We ran r2SCAN+rVV10 on a polar o-phase (Pca21) ZrO2 (011) film with 8 layers of metal ions and vacuum on both sides (polar c axis, -3% in-plane biaxial strain, unpassivated, face labels refer to the polarization before relaxation) (remark: not checked against measurements; the film left that phase as it relaxed, and what it became depends on the search) and found that its average bond length in cation layer 1 from the positive polar surface is 2.105 Å, its average bond length in cation layer 2 from the positive polar surface is 2.135 Å, its average bond length in cation layer 3 from the positive polar surface is 2.121 Å, its average bond length in cation layer 4 from the positive polar surface is 2.129 Å, its average bond length in cation layer 5 from the positive polar surface is 2.129 Å and its average bond length in cation layer 6 from the positive polar surface is 2.121 Å.
We ran r2SCAN+rVV10 on a free-standing (110) film of 8 cation layers cut from monoclinic (P21/c) HfO2 (at +1.5% biaxial strain, bare) (remark: not checked against measurements) and found that its mean bond length in cation plane 1 from each surface, averaged over both sides is 2.072 Å, its mean bond length in cation plane 2 from each surface, averaged over both sides is 2.129 Å, its mean bond length in cation plane 3 from each surface, averaged over both sides is 2.124 Å and its mean bond length in cation plane 4 from each surface, averaged over both sides is 2.132 Å.